Computed values

DFT-r2SCAN run on cesium rubidium yttrium fluoride Cs3Rb3Y2F12 [R3, no. 146] finished: theoretical density = 3.61 g/cm3, cohesive energy Ec = 4.70 eV/atom
r2SCAN+rVV10 run on FeGaS3 [Cmc21] finished: theoretical density = 3.53 g/cm3, formation energy with respect to competing phases = 67 meV per atom, cohesive energy Ec = 4.06 eV/atom
r2SCAN+rVV10 run on AuTeBr7 [P-1, no. 2] finished: theoretical density = 4.97 g/cm3, cohesive energy Ec = 2.14 eV/atom
r2SCAN+U run on Mg5Mn2O8 [Immm] finished: theoretical density = 3.95 g/cm3, formation energy with respect to competing phases = 26 meV per atom